{"compound": "thermal ALD of Mo on Mo(321) using MoCl₅ and Si₂H₆", "system": "doses: 10 Pa for 2 s then 100 Pa for 10 s, with 5 s purges", "method": "a mean-field microkinetic model on RPBE//rev-vdW-DF2 (worse than guessing on published processes)", "remark": "this model missed its lab check; every site acts as a step edge in the model; some by-products' volatility is assumed; no growth of Mo; that may be false, as this functional puts deposition too far uphill", "net Mo growth per cycle (100 °C) [atoms/nm²]": 0.12}